First-principles data

Sc2SbTe [R-3m] was studied in DFT-r2SCAN, where its elastic Debye temperature equals 302.2 K.
IrRu4Ni3 [P2/m] was studied in DFT-PBEsol, where its elastic Debye temperature equals 504.8 K.
Within PET-MAD-S 1.6 (machine-learned potential), YZnIn [P-62m] is found to have an elastic Debye temperature of 292.4 K.
Within DFT (LDA), BaYSe2F [P4/mmm] is found to have an elastic Debye temperature of 292.0 K.
ScInTe<sub>2</sub> [P-3m1] was studied in DFT-PBEsol, where its elastic Debye temperature equals 197.2 K.
Within DFT-PBEsol, GaAl<sub>4</sub>PAs<sub>4</sub> [Imm2] (at the lattice parameters of InAl<sub>4</sub>PAs<sub>4</sub>) is found to have an elastic Debye temperature of 385.9 K.
TiCoPtZn [F-43m] was studied in GAM (remark: not the ground state), where its elastic Debye temperature equals 361.2 K.
CaPtInSn [Cmc2<sub>1</sub>] (at 2 GPa) was studied in DFT-r2SCAN, where its elastic Debye temperature equals 255.4 K.
Mn3FeCo4 [I4/mmm] was studied in MEAM (force field), where its elastic Debye temperature equals 403.3 K.
Y<sub>2</sub>S<sub>2</sub>Te [P-3m1] was studied in DFT-PBEsol, where its elastic Debye temperature equals 258.3 K.
Within DFT-PBEsol, La<sub>2</sub>LuSn<sub>2</sub> [Immm] (at the lattice parameters of La<sub>2</sub>ScSn<sub>2</sub>) is found to have an elastic Debye temperature of 235.0 K.
MoRuSi [P-6m2] (at the lattice parameters of MoRuGe) was studied in DFT-PBEsol, where its elastic Debye temperature equals 433.5 K.